- BaCaTi2O6 (P4mm), +2% biaxial strain in the (001) plane, other dimensions held: MACE-MPA-0 (machine-learned potential) E(ε) − E(0) 10.63 meV/atom, half-trace of the in-plane stress tensor (compression negative) 6.240 GPa
- PbGe (P63mc): rev-vdW-DF2 lowest Γ-point phonon frequency excluding acoustic modes (imaginary reported as negative) 18.48 cm^-1
- Ca2CrO4 (I4/mmm): PBEsol magnetization M 0.28 Bohr magnetons per atom
- B1 AgCl: PBEsol mass per unit volume 5.905 g cm⁻³, mean NN distance 2.721 Å, unit-cell parameter a 5.442 Å, ⟨d⟩ from the Cl site to its 6 NNs 2.721 Å [experiment: density 5.56 g/cm³ (face centered cubic), a = 5.55 Å (cubic)]
- L10 NiCu (P4/mmm): PBEsol volume 10.8 Å³ per atom
- VFeSb (F-43m), on the lattice of NbFeSb: LDA highest spin magnetic moment among all atomic sites 0.000 Bohr magnetons
- GeSc2Se4, isolated sheet, +0.75% biaxial strain in its plane: r²SCAN+rVV10 E(ε) − E(0) 0.836 meV/atom, average in-plane stress (tensile positive) 1.126 N/m
- CdS2Te2Zn3 (P-4m2), -1.6% biaxial strain in the (001) plane: PBE (remark: doubtful) reciprocal of the direction-averaged inverse hole effective mass 0.214 m0